First-principles data

crystal; space group; system; theory; result
Ca3NAs; P6_3/mmc; -; PBEsol; heat of formation -1.07 eV per atom
Sc2Ru3Ir; R-3m; on the lattice of Sc2Fe3Ir; HSE06; wavenumber of the lowest-lying optical phonon at the Brillouin zone centre (negative if imaginary) -26.55 1/cm